Calculated properties

r2SCAN run on Ba4SnIr2O12 (barium tin iridium oxide) (R-3m) (remark: the magnetic order is undecided) finished: max. atomic moment = 0.99 Bohr magnetons, magnetization = 0.00 T
r2SCAN run on LaMnSiB3 (I4/mmm) finished: max. atomic moment = 3.57 Bohr magnetons, magnetization = 0.00 T, spin polarization ratio at the Fermi energy (absolute value) = 0.00 %, lowest energy among non-FM spin configurations, referenced to FM = -106 meV per magnetic atom
r2SCAN+U run on NiIr2O5 (nickel iridium oxide) (Cm) finished: max. atomic moment = 1.65 Bohr magnetons, magnetization = 0.00 T, spin polarization ratio at the Fermi energy (absolute value) = 0.00 %, lowest energy among non-FM spin configurations, referenced to FM = -85 meV per magnetic atom
r2SCAN run on Cr-Rh-Sn compound CrRhSn2 (P4/mmm) finished: max. atomic moment = 3.75 Bohr magnetons, magnetization = 0.00 T, spin polarization ratio at the Fermi energy (absolute value) = 0.00 %, lowest energy among non-FM spin configurations, referenced to FM = -73 meV per magnetic atom
r2SCAN run on VCrH4 (vanadium chromium hydride) (P4/mmm) finished: max. atomic moment = 2.14 Bohr magnetons, magnetization = 0.00 T, spin polarization ratio at the Fermi energy (absolute value) = 0.00 %
r2SCAN run on Fe3NS2 (P1) finished: max. atomic moment = 3.05 Bohr magnetons, magnetization = 0.00 T, lowest energy among non-FM spin configurations, referenced to FM = -403 meV per magnetic atom
r2SCAN run on Fe5Co3 (Im-3m) finished: max. atomic moment = 2.96 Bohr magnetons, magnetization = 2.43 T, spin polarization ratio at the Fermi energy (absolute value) = 9 %, lowest energy among non-FM spin configurations, referenced to FM = 219 meV per magnetic atom
r2SCAN run on Co2Zr2TaN5 (C2/m) finished: max. atomic moment = 1.84 Bohr magnetons, magnetization = 0.00 T, lowest energy among non-FM spin configurations, referenced to FM = -24 meV per magnetic atom